Simulation summary

When the added Al atom (originally bonded to 5 F) carrying 1 OiPr (the surface has 1 F fewer) on α-AlF$_3$(01-12) + 1 AlF$_3$ (1.92 nm² cell) is calculated with r2SCAN+rVV10, the Bader charge of the Al atom is 2.63 e, the total Bader charge of the ligands is -0.81 e, the outward displacement of the Al atom is -0.01 Å, the length of the Al atom's shortest bond to the surface is 1.85 Å and the number of the Al atom's remaining bonds to the surface is 3.